Computed values

Q: What does DFT-r2SCAN give for monoclinic Al8IrRh5 [P2/m, monoclinic] (-1.5% biaxial strain in the (001) plane)?
A: The maximum first-shell bond length around aluminum is 3.108 angstrom and the out-of-plane strain ε_⊥ for the (001) orientation is 1.294 %.

Q: What does DFT-r2SCAN give for orthorhombic AlTi6W5 [Immm, orthorhombic] (+1.5% uniaxial strain along [100])?
A: The maximum first-shell bond length around aluminum is 3.204 angstrom and the average transverse strain is -0.489 %.

Q: What does DFT-HSE06 give for GaAl2P3 [Cc] (-1% uniaxial strain along [100])?
A: The maximum first-shell bond length around aluminum is 2.366 angstrom and the average transverse strain is 0.232 %.

Q: What does HSE06+D3 give for triclinic C6H6AlIO2 [P-1, triclinic] (at 2 GPa)?
A: The maximum first-shell bond length around aluminum is 1.714 angstrom and the (V − V_0)/V_0 is -11.70 %.

Task: estimate the DFT-r2SCAN result for Al2B3As3Sb2 [Imm2] (+3% uniaxial strain along [010]).
Answer: maximum first-shell bond length around aluminum 2.586 angstrom and average transverse strain -0.767 %

Q: What does DFT-r2SCAN give for monoclinic Al5IrTa2 [C2/m, monoclinic] (+1.2% uniaxial strain along [010])?
A: The maximum first-shell bond length around aluminum is 2.839 angstrom and the average transverse strain is -0.294 %.

Task: estimate the DFT-r2SCAN result for orthorhombic Al4SSe4Te [Pmm2, orthorhombic] (-3% biaxial strain in the (100) plane).
Answer: maximum first-shell bond length around aluminum 2.556 angstrom and out-of-plane strain ε_⊥ for the (100) orientation 1.130 %

Task: estimate the DFT-HSE06 result for CaIrO3-type Al2O3 [Cmcm] (at 4.5 GPa).
Answer: maximum first-shell bond length around aluminum 2.025 angstrom and (V − V_0)/V_0 -2.019 %

Task: estimate the DFT-r2SCAN result for orthorhombic Al3Cu3MoNb [Pmm2, orthorhombic] (-1.2% uniaxial strain along [001]).
Answer: maximum first-shell bond length around aluminum 2.945 angstrom and average transverse strain 0.422 %

Task: estimate the DFT-HSE06 result for monoclinic Al2SSe2 [Cc, monoclinic] (+0.5% uniaxial strain along [001]).
Answer: maximum first-shell bond length around aluminum 2.440 angstrom and average transverse strain -0.108 %

Task: estimate the DFT-HSE06 result for Cu2InAlS2Se2 [P1] (at 6 GPa).
Answer: maximum first-shell bond length around aluminum 2.352 angstrom and (V − V_0)/V_0 -7.681 %

Q: What does DFT-r2SCAN give for monoclinic Al2Ba3In4 [C2/m, monoclinic] (at 6 GPa)?
A: The maximum first-shell bond length around aluminum is 3.007 angstrom and the (V − V_0)/V_0 is -12.32 %.

Q: What does DFT-HSE06 give for monoclinic Al2AsBiH2Rb2 [Pm, monoclinic] (-2.4% uniaxial strain along [010])?
A: The maximum first-shell bond length around aluminum is 1.661 angstrom and the average transverse strain is 0.600 %.

Q: What does DFT-r2SCAN give for Ag2Al [Cmmm] (-0.5% uniaxial strain along [010])?
A: The maximum first-shell bond length around aluminum is 2.968 angstrom and the average transverse strain is 0.177 %.

Task: estimate the DFT-r2SCAN result for orthorhombic Al12FeRu3 [Amm2, orthorhombic].
Answer: maximum first-shell bond length around aluminum 2.568 angstrom

Q: What does DFT-PBEsol give for orthorhombic Al5FeV2 [Cmmm, orthorhombic] (at 2.5 GPa)?
A: The maximum first-shell bond length around aluminum is 2.743 angstrom and the (V − V_0)/V_0 is -1.848 %.

Q: What does DFT-r2SCAN give for orthorhombic AlCu5NiRu [Pmm2, orthorhombic] (at 2 GPa)?
A: The maximum first-shell bond length around aluminum is 2.604 angstrom and the (V − V_0)/V_0 is -1.077 %.

Task: estimate the DFT-HSE06 result for monoclinic AlAs3GaIn3P2 [Pm, monoclinic] (-2.4% uniaxial strain along [001]).
Answer: maximum first-shell bond length around aluminum 2.504 angstrom and average transverse strain 0.577 %

Q: What does DFT-PBEsol give for orthorhombic Ag2AlGaMg12 [Cmmm, orthorhombic] (+0.5% biaxial strain in the (001) plane)?
A: The maximum first-shell bond length around aluminum is 3.227 angstrom and the out-of-plane strain ε_⊥ for the (001) orientation is -0.720 %.

Task: estimate the DFT-r2SCAN result for orthorhombic AlIn2Sb3 [Imm2, orthorhombic] (+1% uniaxial strain along [100]).
Answer: maximum first-shell bond length around aluminum 3.715 angstrom and average transverse strain 0.030 %

Q: What does DFT-PBEsol give for manganese aluminum boride MAB phase [Cmmm, orthorhombic]?
A: The maximum first-shell bond length around aluminum is 2.261 angstrom.

Q: What does DFT-r2SCAN give for orthorhombic AlCr5GaMo [Pmm2, orthorhombic] (+1.2% biaxial strain in the (001) plane)?
A: The maximum first-shell bond length around aluminum is 2.637 angstrom and the out-of-plane strain ε_⊥ for the (001) orientation is -0.717 %.

Q: What does DFT-r2SCAN give for orthorhombic Al3Rh5 [Cmmm, orthorhombic]?
A: The maximum first-shell bond length around aluminum is 3.205 angstrom.

Task: estimate the DFT-HSE06 result for orthorhombic Al2InN4Sc [Cmmm, orthorhombic].
Answer: maximum first-shell bond length around aluminum 2.179 angstrom

Task: estimate the DFT-HSE06 result for monoclinic Al6AsIn2PSb6 [Cm, monoclinic] (-1.5% biaxial strain in the (001) plane).
Answer: maximum first-shell bond length around aluminum 2.699 angstrom and out-of-plane strain ε_⊥ for the (001) orientation 0.822 %

Task: estimate the DFT-r2SCAN result for Pt2Al [Pmma] (-1% biaxial strain in the (100) plane).
Answer: maximum first-shell bond length around aluminum 2.988 angstrom and out-of-plane strain ε_⊥ for the (100) orientation 0.950 %

Task: estimate the DFT-r2SCAN result for monoclinic Al6CuRu2 [C2/m, monoclinic] (+1.2% uniaxial strain along [100]).
Answer: maximum first-shell bond length around aluminum 3.157 angstrom and average transverse strain -0.369 %

Task: estimate the DFT-r2SCAN result for orthorhombic Al4GaSiY2 [Amm2, orthorhombic] (-0.75% biaxial strain in the (001) plane).
Answer: maximum first-shell bond length around aluminum 3.338 angstrom and out-of-plane strain ε_⊥ for the (001) orientation 0.989 %

Q: What does DFT-r2SCAN give for Sc3Ga2Al3P8 [Cmm2] (+0.8% biaxial strain in the (001) plane)?
A: The maximum first-shell bond length around aluminum is 2.393 angstrom and the out-of-plane strain ε_⊥ for the (001) orientation is -0.887 %.

Task: estimate the DFT-r2SCAN result for TiAl2 [Cmmm] (+2.25% biaxial strain in the (100) plane).
Answer: maximum first-shell bond length around aluminum 2.951 angstrom and out-of-plane strain ε_⊥ for the (100) orientation -1.447 %

Task: estimate the DFT-r2SCAN result for orthorhombic AlCu3Pt2TaTi [Pmm2, orthorhombic] (-3% biaxial strain in the (001) plane).
Answer: maximum first-shell bond length around aluminum 2.836 angstrom and out-of-plane strain ε_⊥ for the (001) orientation 4.674 %

Q: What does DFT-HSE06 give for monoclinic Al3GaO4 [C2, monoclinic] (-1% biaxial strain in the (001) plane)?
A: The maximum first-shell bond length around aluminum is 1.983 angstrom and the out-of-plane strain ε_⊥ for the (001) orientation is 0.088 %.